Simulation summary

[r2SCAN] ScNbBi in I4/mmm: mean density of states in a window of roughly ±0.2 eV centred on EF = 0.657 states/eV per atom
[LDA] LaAuZnBi2 in P3m1 (remark: doubtful: the average over energy may be far from the value at the Fermi level itself, and can even change the other way): mean density of states in a window of roughly ±0.2 eV centred on EF = 0.068 states/eV per atom
[LDA] WAu7 in Fm-3m: mean density of states in a window of roughly ±0.2 eV centred on EF = 1.202 states/eV per atom
[WC] Nb7Ni in Im-3m: mean density of states in a window of roughly ±0.2 eV centred on EF = 0.952 states/eV per atom
[r2SCAN] Sc2AsSb in P4/mmm: mean density of states in a window of roughly ±0.2 eV centred on EF = 0.110 states/eV per atom, GH = 49.18 GPa, isotropic Young's modulus in the Voigt–Reuss–Hill (VRH) scheme = 122.2 GPa, total energy with respect to the P63/mmc structure = 59.08 meV per atom, VRH Poisson's ratio = 0.242, longitudinal sound velocity vl (polycrystalline) = 5.300 km s⁻¹
[LDA] Co5Ni in Cmmm: mean density of states in a window of roughly ±0.2 eV centred on EF = 1.202 states/eV per atom, spin polarization around the Fermi energy = -71.95 %, largest on-site spin moment = 1.602 μB
[r2SCAN+rVV10] TiMoS2Se2 in P3m1, [11-20] axis strained uniaxially by +3%: mean density of states in a window of roughly ±0.2 eV centred on EF = 0.248 states/eV per atom
[r2SCAN+rVV10] Pt2TaTe6 in C2/m, cell parameters taken from Zr2TaTe6: mean density of states in a window of roughly ±0.2 eV centred on EF = 0.502 states/eV per atom
[r2SCAN-L] RuCoPtPd in Pmmm: mean density of states in a window of roughly ±0.2 eV centred on EF = 1.192 states/eV per atom, mean Fermi velocity ⟨vF⟩ = 3.221 10⁵ m/s, spin polarization around the Fermi energy = -18.93 %, largest on-site spin moment = 1.956 μB
[r2SCAN-L] Ca2Au4GaGe3 in P-4m2, uniaxial ε_[001] = +1%, ε⊥ = 0: mean density of states in a window of roughly ±0.2 eV centred on EF = 0.416 states/eV per atom
[LDA] K2TaBr6 in Fm-3m, -1.5% biaxial strain parallel to (001): mean density of states in a window of roughly ±0.2 eV centred on EF = 0.905 states/eV per atom
[LDA] Ir2PtGa3 in P4/mmm: mean density of states in a window of roughly ±0.2 eV centred on EF = 0.496 states/eV per atom
[r2SCAN] Au2HgSnS2Te2 in Fmm2, cell parameters taken from Ag2HgSnS2Te2: mean density of states in a window of roughly ±0.2 eV centred on EF = 0.084 states/eV per atom
[v2-sregTM] MoWC2 in P-6m2, cell parameters taken from NbMoC2: mean density of states in a window of roughly ±0.2 eV centred on EF = 0.198 states/eV per atom, mean Fermi velocity ⟨vF⟩ = 4.741 10⁵ m/s
[r2SCAN] Nb2Hf2C3 in R3m: mean density of states in a window of roughly ±0.2 eV centred on EF = 0.366 states/eV per atom
[r2SCAN] Y3Ir2AgIn3 in P-62m: mean density of states in a window of roughly ±0.2 eV centred on EF = 0.604 states/eV per atom
[r2SCAN] Co4Ga3Pb in R-3m: mean density of states in a window of roughly ±0.2 eV centred on EF = 0.643 states/eV per atom, GH = 44.12 GPa, isotropic Young's modulus in the Voigt–Reuss–Hill (VRH) scheme = 119.6 GPa, single-crystal elastic constant C11 = 273.7 GPa, single-crystal elastic constant C12 = 118.4 GPa, single-crystal elastic constant C13 = 101.3 GPa
[LDA] stannous sulfide (SnS) in P6_3/mmc: mean density of states in a window of roughly ±0.2 eV centred on EF = 0.204 states/eV per atom, mean Fermi velocity ⟨vF⟩ = 6.397 10⁵ m/s
[optB88-vdW] SrNi2Ga2 in P4/nmm: mean density of states in a window of roughly ±0.2 eV centred on EF = 0.685 states/eV per atom
[HSE06] Mg2AlSi2 in Immm, +1.6% uniaxial strain along [010], other dimensions held: mean density of states in a window of roughly ±0.2 eV centred on EF = 0.297 states/eV per atom, total energy per atom referenced to zero strain = 2.424 meV per atom, uniaxial stress σ (positive in tension) = 2.598 GPa
[r2SCAN] MnNi5Ga2 in I4/mmm (remark: not the ground state): mean density of states in a window of roughly ±0.2 eV centred on EF = 0.601 states/eV per atom, spin polarization around the Fermi energy = -34.81 %, largest on-site spin moment = 3.675 μB
[PBEsol] VSe in P63/mmc, -1.2% biaxial strain in the (10-10) plane (remark: not the ground state): mean density of states in a window of roughly ±0.2 eV centred on EF = 0.945 states/eV per atom, mean Fermi velocity ⟨vF⟩ = 2.223 10⁵ m/s, spin polarization around the Fermi energy = 38.12 %, largest on-site spin moment = 1.759 μB, total energy per atom referenced to zero strain = 1.723 meV per atom, mean in-plane stress σ∥ (positive = tensile) = -1.523 GPa
[HSE12s] CrCoPt2 in P4/mmm, +4.5% biaxial strain parallel to (001) (remark: doubtful: it relaxed to a cell whose proportions differ from the given one's by over 8%): mean density of states in a window of roughly ±0.2 eV centred on EF = 0.499 states/eV per atom, spin polarization around the Fermi energy = 1.84 %, largest on-site spin moment = 3.825 μB, total energy per atom referenced to zero strain = 182.4 meV per atom, mean in-plane stress σ∥ (positive = tensile) = -0.560 GPa
[PBEsol] HfPdNi2Si4 in Pm, -2.4% uniaxial strain along [001]: mean density of states in a window of roughly ±0.2 eV centred on EF = 0.400 states/eV per atom, total energy per atom referenced to zero strain = 1.623 meV per atom, uniaxial stress σ (positive in tension) = -1.837 GPa
[r2SCAN+D3(BJ)] copper(II) cyanamide (CuCN2) in R-3m, [0001] axis strained uniaxially by -4.5%: mean density of states in a window of roughly ±0.2 eV centred on EF = 0.454 states/eV per atom, mean Fermi velocity ⟨vF⟩ = 4.146 10⁵ m/s
[vdW-DF3-opt2] YRhP in I4_1md: mean density of states in a window of roughly ±0.2 eV centred on EF = 0.472 states/eV per atom
[SOGGA] U2NBiTe2 in P-4m2: mean density of states in a window of roughly ±0.2 eV centred on EF = 2.440 states/eV per atom, spin polarization around the Fermi energy = 85.26 %, largest on-site spin moment = 2.254 μB
[optB86b-vdW] Sc2RuAu in Fm-3m: mean density of states in a window of roughly ±0.2 eV centred on EF = 0.569 states/eV per atom, mean Fermi velocity ⟨vF⟩ = 5.734 10⁵ m/s, GH = 34.10 GPa, isotropic Young's modulus in the Voigt–Reuss–Hill (VRH) scheme = 94.40 GPa, single-crystal elastic constant C11 = 158.1 GPa, single-crystal elastic constant C12 = 124.6 GPa
[r2SCAN] PbSnZn2Se4 in R3m: mean density of states in a window of roughly ±0.2 eV centred on EF = 0.059 states/eV per atom
[HSE06] hexagonal tricobalt nitride, -1.6% biaxial strain parallel to (10-10): mean density of states in a window of roughly ±0.2 eV centred on EF = 0.101 states/eV per atom, spin polarization around the Fermi energy = 21.77 %, largest on-site spin moment = 1.473 μB
[r2SCAN-L] LiGa3 in Cmmm: mean density of states in a window of roughly ±0.2 eV centred on EF = 0.334 states/eV per atom, mean Fermi velocity ⟨vF⟩ = 11.62 10⁵ m/s
[vdW-DF] dipalladium silicide (Pd2Si) in P6_3/mmc, at 5 gigapascals: mean density of states in a window of roughly ±0.2 eV centred on EF = 0.427 states/eV per atom